First-principles data

a (100)-oriented orthorhombic VCoAg surface (Imm2, No. 44) (7.5 Å film) was studied in DFT (PBEsol) (remark: doubtful), where its work function Φ equals 4.19 eV. Within PBE+D3(BJ), a neutral chlorine self-interstitial in trigonal Mg3FCl5 (P3m1, No. 156) (36-atom cell) is found to have a greatest distance moved by any host atom of 2.231 Å. Within HSE06 hybrid DFT, Mg3STe2 (P-3m1) is found to have a calculated direct gap Eg,dir of 1.999 eV. A neutral gallium antisite on the indium site in trigonal In2GaB3N3P3 (P31m, No. 157) (36-atom cell, from the pure elements) was studied in MACE-MPA-0 (machine-learned potential), where its formation enthalpy equals -0.77 eV. rhombohedral NaTiNBr (R3m, No. 160) was studied in LAK, where its density of states N(E) averaged over approximately EF ± 0.4 eV equals 0.217 states/eV per atom, its near-EF spin polarization equals 67.26 % and its largest local spin magnetic moment μ_spin equals 0.828 Bohr magnetons. rhombohedral ScInN2 (R-3m, No. 166) was studied in r2SCAN meta-GGA, where its volume equals 12.0 Å^3/atom. Within PBE+D3, a (10-11)-oriented trigonal CaMg2Sb2 surface (P-3m1, No. 164) (14.2 Å film) is found to have an electron affinity χ of 3.97 eV. tetragonal CrMoO6 (P4cc, No. 103) was studied in B3LYP, where its calculated bandgap energy equals 1.08 eV.